Q: What does hybrid DFT (HSE06) give for NiPt2 [#139]?
A: The calculated VBM–CBM gap is 0.0 eV.

Q: What does DFT (r2SCAN) give for V3Cu2 [I4/mmm] (remark: metallic, and in good metals electrons carry most of the heat)?
A: The electronic thermal conductivity κe at 300 K estimated using the Wiedemann-Franz law is 20 W m-1 K-1, the Pugh's ductility index (B/G) is 2.22, the P-wave velocity VP is 5.81 km/s, the shear sound velocity is 3.08 km/s, the mean sound speed is 3.44 km/s, the Debye temperature is 438 K and the κL,min is 1.2 W m-1 K-1.

Q: What does DFT (r2SCAN) give for Sc3HfIr12 [#123]?
A: The DOS at the Fermi level is 1.05 per eV per atom.

Q: What does r2SCAN+rVV10 give for AlP3N3HBr4Cl6 [#2]?
A: The G is 5.0 GPa, the Young's modulus E is 12.6 GPa, the Poisson's ratio ν is 0.27, the crystal density is 2.62 g/cc, the bulk modulus is 8.8 GPa and the universal anisotropic index is 0.90.

Task: estimate the DFT (r2SCAN) result for Hg2OCl [C2/c].
Answer: elastic modulus c46 5.4 GPa

Q: What does DFT (r2SCAN) give for ScHf3Al8 [P3m1]?
A: The density of states at the Fermi energy including spin-orbit interaction is 0.41 per eV per atom and the SOC-corrected cohesive energy is 4.74 eV per atom.

Task: estimate the DFT (r2SCAN) result for SrGeO4H2 [#122].
Answer: Bader partial charge averaged over Sr sites 1.68 e, Bader partial charge averaged over Ge sites 2.43 e, Bader partial charge averaged over O sites -1.34 e and Bader partial charge averaged over H sites 0.64 e

Q: What does hybrid DFT (HSE06) give for Rb4RuO5 [#5]?
A: The calculated VBM–CBM gap is 2.6 eV.

Q: What does DFT (r2SCAN) give for Ba6Pt3Bi [#11]?
A: The Bader partial charge averaged over Ba sites is 1.15 e, the Bader partial charge averaged over Pt sites is -1.71 e and the Bader partial charge averaged over Bi sites is -1.74 e.

Task: estimate the DFT (r2SCAN) result for Hf5RuRh4 [P4/mmm].
Answer: unscreened Drude plasma energy 5.65 eV, unscreened plasma energy (minimum over polarisation directions) 5.28 eV, lowest plasmon energy ħω_pl 12.29 eV, localized surface plasmon resonance quality factor −ε1/ε2 at 633 nm 0.27, solar-weighted absorptance of an optically thick sample 41 % and VLT (10 nm film) 46 %

Q: What does DFT (r2SCAN) give for CaGa2SiN4 [#121]?
A: The G is 76.3 GPa, the Young's modulus E is 198 GPa, the Poisson's ratio ν is 0.30, the crystal density is 4.68 g/cc, the bulk modulus is 143 GPa and the universal anisotropic index is 3.7.

Q: What does r2SCAN+rVV10 give for CsCuIF [P3m1]?
A: The unsigned quadrupole coupling constant (QCC) of Cu is 21.4 MHz, the highest nuclear quadrupole resonance frequency of copper is 10.7 MHz, the main component Vzz of the EFG tensor at I is -26.6 ×10²¹ V/m², the I-site field-gradient asymmetry parameter is 0.00, the unsigned quadrupole coupling constant (QCC) of I is 442 MHz and the highest nuclear quadrupole resonance frequency of iodine is 133 MHz.